Computed values

Within PET-OMAD-S (machine-learned potential), NbMo2 in P-3m1 is found to have an elastic modulus C44 of 91.72 GPa, a VRH Poisson's ratio of 0.349, a polycrystalline P-wave velocity of 5.726 km/s, a vt (polycrystal) of 2.758 km/s and a θD from the mean sound velocity of 366.6 K.
orthorhombic Ba2CuCrF8 in Fmmm, No. 69 (biaxial ε∥ = -0.75%, (100) plane) was studied in DFT-PBE, where its cell parameter a equals 8.570 Å, its lattice parameter b equals 8.716 Å, its cell parameter along the c axis equals 11.10 Å, its mass density equals 4.342 g/cm3, its average distance from each atom to its closest neighbor equals 2.071 Å and its shortest F–X distance (X in the first shell) equals 1.937 Å.